TiCl₄ adsorbate on a clean MgO(100) substrate, intact molecule, surface coverage 0.71 nm^-2 | r²SCAN+rVV10 (remark: not checked against measurements; a bond of the surface opens) | ΔE_ads (negative means binding) -2.31 eV
GeH₄/α-quartz SiO₂(0001), geminal silanol density 9.7 nm⁻², intact molecule, surface coverage 0.70 nm^-2 | RPBE-D3//r²SCAN+rVV10 (remark: the same calculation in r2SCAN+rVV10 missed its lab check) | ΔE_ads (negative means binding) -0.18 eV
N₂O/a-HfO₂ with 6.7 surface OH groups per nm², intact molecule, surface coverage 0.84 nm^-2 | rev-vdW-DF2//r²SCAN+rVV10 (remark: not checked against measurements; one small patch, and a learned potential made the glass) | ΔE_ads (negative means binding) -0.35 eV
thiophene adsorbed on Ru(0001), with a full layer of H in fcc hollows, intact molecule, surface coverage 0.99 nm^-2 | rev-vdW-DF2 (remark: not checked against measurements) | ΔE_ads (negative means binding) -0.45 eV